First-principles data

tetragonal CuRh<sub>4</sub> (I4/m, no. 87) / PBEsol+DMFT / calculated energy gap 0.0 eV
wurtz-kesterite ZnCu<sub>2</sub>SiS<sub>4</sub>, +1.5% biaxial strain in the (001) plane, other dimensions held / DFT-r2SCAN / calculated energy gap 2.0 eV; vs experiment: unstrained ZnCu2SiS4 (β): optical gap 3.2 eV (powder, approximate, absorption edge of α/β mixture, diffuse reflectance)
trigonal ordered ZnSe<sub>0.125</sub>Te<sub>0.875</sub> (P3m1, no. 156), -3% biaxial strain in the (10-10) plane / DD-r²SCANH / calculated energy gap 1.8 eV
zinc-blende AlAs (F-43m), +1.5% biaxial strain in the (001) plane, other dimensions held / DFT-HSE06 / calculated energy gap 2.1 eV; vs experiment: unstrained AlAs (F-43m): band gap 2.16 eV (approximate)